When Li2PdH4 [I4/mmm] is calculated with PBEsol, the volume is 9.1 Å³ per atom.